Computed values

r²SCAN predicts that orthorhombic Zr5TaNi6 (Amm2, orthorhombic) has a ΔEf of -0.40 eV per atom.
HSE06 gives monoclinic PdSi23O48 (C2, monoclinic) a calculated bandgap of 1.95 eV.